Formula	Space group	Case	Method	Surface energy per unit area [J m⁻²]
WPSb	Cmc21	(010) surface, 6.0 Å film	PET-OMat-S (machine-learned potential)	0.87
(10-10) wurtzite magnesium selenide surface	-	7.3 Å thick	DFT-PBEsol	0.45